low-cristobalite SiO2(101) carrying 4.9 single (Q³) SiOH groups per 100 Å², reaction O-H* + AlHMe2 → O-AlMe2* + H2 (first ligand exchange), lateral cell size 1.63 nm² / HSE06-D3(BJ)//r²SCAN+rVV10 with a ωB97M-V cluster correction (remark: r2SCAN+rVV10 missed its lab check on barriers) / energy barrier relative to the adsorbed reactants 0.75 eV / saddle-point energy relative to the reactant asymptote -0.59 eV / transition-state energy relative to the adsorbed products 1.61 eV
otherwise hydrogen-covered silicon (001)-(2×1) surface with SB steps in the rebonded configuration, reaction SiH2Cl2(g) → SiH2Cl* + Cl* (dissociative adsorption) at the two atoms of the upper terrace's last dimer (bare Si and bare Si), lateral cell area of 4.73 nm² / HSE06-D3(BJ)//r²SCAN+rVV10 with a ωB97M-V cluster correction (remark: r2SCAN+rVV10 missed its lab check on barriers) / activation barrier relative to the adsorbed state 0.09 eV / ΔETS with reactants at infinite separation as reference -0.32 eV / activation energy for the back reaction 2.09 eV / overall reaction barrier, maximum energy rise from any state to a subsequent state 0.09 eV
otherwise hydrogen-covered silicon (001)-(2×1) surface with SB steps in the rebonded configuration, reaction SiHCl3(g) → SiHCl2* + Cl* (dissociative adsorption; SiHCl2 goes to the Ge atom and Cl to the Si atom) at two neighbouring rebonded atoms at a step's foot (bare Si and bare Ge), lateral cell area of 4.73 nm² / rev-vdW-DF2//r²SCAN+rVV10 (remark: r2SCAN+rVV10 missed its lab check on barriers) / activation barrier relative to the adsorbed state 0.25 eV / ΔETS with reactants at infinite separation as reference -0.38 eV / activation energy for the back reaction 1.89 eV / overall reaction barrier, maximum energy rise from any state to a subsequent state 0.25 eV
β-Si3N4(0001), surface coverage 6.0 NH2 nm⁻² and 6.0 NH nm⁻², reaction N-H* + Si(nPr)Cl3 → N-Si(nPr)Cl2* + HCl (first ligand exchange), lateral cell area of 1.50 nm² / r²SCAN+rVV10 (remark: this method missed its lab check on barriers) / activation barrier relative to the adsorbed state 0.54 eV / ΔETS with reactants at infinite separation as reference 0.00 eV